DFT results

ordered Ba0.5Ca0.5F [R-3m], (10-10) face, 11.3 Å thick film
functional: PBEsol
specific surface energy: 0.51 J/m^2

CdHgZnSe3 [Cm], (010) face, 8.4 Å thick film
functional: LDA
remark: doubtful: it includes the strain energy of another functional's geometry
specific surface energy: 0.47 J/m^2

CaLa3Pt2 [Pmc21], (110) surface, 4.3 Å film
functional: PBEsol
specific surface energy: 0.77 J/m^2

WNi2 [P6/mmm], (10-10) face, 3.5 Å thick film
functional: r2SCAN
specific surface energy: 2.88 J/m^2

Fe2Sn13 [P-1], (100) face, 13.6 Å thick film
functional: PBEsol
specific surface energy: 0.49 J/m^2

SrAu4ZnIn [I-4m2], (100) face, 3.5 Å thick film
functional: PBEsol
specific surface energy: 1.06 J/m^2

NbPtGe [Pnma], (010) face, 7.9 Å thick film
functional: MACE-MPA-0 (machine-learned potential)
specific surface energy: 1.77 J/m^2

MgSi2O5 [Cmcm], (001) face, 9.6 Å thick film
functional: HSE06
specific surface energy: 0.84 J/m^2

iron(II) tantalate [C2/m], (010) face, 7.5 Å thick film
functional: PBEsol
specific surface energy: 0.87 J/m^2

Zr5In [Cmmm], (010) face, 13.6 Å thick film
functional: PBEsol
specific surface energy: 1.82 J/m^2

Ir2Si [Fm-3m], (111) surface, 12.9 Å film
functional: PET-OMAD-S (machine-learned potential)
specific surface energy: 2.43 J/m^2

platinum disulfide [Fd-3m], (001) face, 5.0 Å thick film
functional: LDA
remark: doubtful: it includes the strain energy of another functional's geometry
specific surface energy: 0.90 J/m^2

Au2Ag8Zn [C2/m], (001) face, 12.3 Å thick film
functional: GAM
remark: doubtful: it includes the strain energy of another functional's geometry
specific surface energy: 0.80 J/m^2

PbSnSe2 [Cmmm], (001) face, 15.1 Å thick film
functional: LDA
remark: doubtful: it includes the strain energy of another functional's geometry
specific surface energy: 0.30 J/m^2

YWB4 [Pbam], (010) surface, 17.4 Å film
functional: PBEsol
specific surface energy: 2.83 J/m^2

Ti2TaAl3 [Cmmm], (010) face, 5.9 Å thick film
functional: PBEsol
specific surface energy: 1.81 J/m^2